Formula  Case  Functional  Remark  Result
amorphous indium-zinc oxide (1:3 In:Zn)  Zn atom (bonded to 4 O at 1.90 to 2.03 Å) (the lower in coupling of 2 such), defect-free, quenched sample 7  HSE06 on r²SCAN geometries  such values missed their lab check; a learned potential made the glass; the sign means little, as η is near 1  nuclear quadrupole coupling constant C_Q of ⁶⁷Zn -15.4 MHz
amorphous gallium-zinc oxide (1:1 Ga:Zn)  Zn atom (bonded to 4 O; 3.03 Å from the defect) at an O vacancy with one H 2.2 Å away (charge -1; as H on metal; the missing O was bonded to 1 Ga and 3 Zn; the metals nearest to the vacant site are Ga at 1.5 Å, Zn at 1.7 Å, Zn at 1.8 Å, Zn at 2.0 Å and Ga at 3.3 Å)  DFT-r2SCAN  such values missed their lab check; a learned potential made the glass; metals trap two of the electrons; the sign means little, as η is near 1  nuclear quadrupole coupling constant C_Q of ⁶⁷Zn -22.9 MHz; EFG asymmetry parameter η 0.94
amorphous indium-zinc oxide (1:5 In:Zn)  Zn atom (bonded to 4 O; 2.51 Å from the defect) at an O vacancy (charge +2; the missing O was bonded to 4 Zn; nearest metals Zn at 1.9 Å, Zn at 2.2 Å, Zn at 2.5 Å, Zn at 2.5 Å and Zn at 3.3 Å)  LAK on r²SCAN geometries  such values missed their lab check; a learned potential made the glass  nuclear quadrupole coupling constant C_Q of ⁶⁷Zn -16.6 MHz
amorphous Ga-Zn oxide (Ga:Zn = 1:5)  Zn atom (bonded to 4 O; 2.15 Å from the defect) at an O vacancy holding two H (charge +2; as one H on metal and a hydroxyl; the missing O was bonded to 1 Ga and 3 Zn; nearest metals Ga at 1.7 Å, Zn at 2.1 Å, Zn at 2.1 Å, Zn at 2.3 Å and Zn at 3.4 Å)  LAK on r²SCAN geometries  such values missed their lab check; a learned potential made the glass  nuclear quadrupole coupling constant C_Q of ⁶⁷Zn -26.8 MHz
amorphous gallium-zinc oxide (1:2 Ga:Zn)  Zn atom (bonded to 4 O; 3.77 Å from the defect) (the lower in coupling of 2 such) at an O vacancy with one H 3.8 Å away (charge -1; as H on metal; the missing O was bonded to 2 Ga and 1 Zn; the metals nearest to the vacant site are Zn at 1.7 Å, Ga at 1.8 Å, Zn at 2.1 Å, Zn at 2.4 Å and Zn at 2.8 Å)  HSE06 on r²SCAN geometries  such values missed their lab check; a learned potential made the glass; metals trap two of the electrons, and in HSE06 such forms are almost never as stable as charge +1  nuclear quadrupole coupling constant C_Q of ⁶⁷Zn 15.3 MHz
amorphous In-Zn oxide (In:Zn = 1:2)  Zn atom (bonded to 4 O; 3.96 Å from the defect) at interstitial H (charge +1; as a hydroxyl; nearest metals In at 2.5 Å, In at 2.5 Å, In at 2.6 Å, In at 2.7 Å and In at 3.5 Å)  LAK on r²SCAN geometries  such values missed their lab check; a learned potential made the glass; includes a lasting rearrangement of the glass; the sign means little, as η is near 1  nuclear quadrupole coupling constant C_Q of ⁶⁷Zn -20.7 MHz